DFT results

r²SCAN+rVV10 run on V2AlC(0001) (P63/mmc)/Bi(0001) (R-3m) stack finished: W_sep = 1.66 J/m^2, d_min (film–substrate) = 2.68 Å, work function of the film minus that of the substrate = 0.701 eV